{"formula": "Zr2S2SeTe", "sg": "P3m1", "xc": "PBE+D3(BJ)", "cell volume per atom [Å3/atom]": 24.0}
{"formula": "Ge3SSeTe", "sg": "P3m1, No. 156", "xc": "LDA", "remark": "doubtful: the gap is so narrow that the bands may be inverted", "m_e* [mₑ]": 0.11}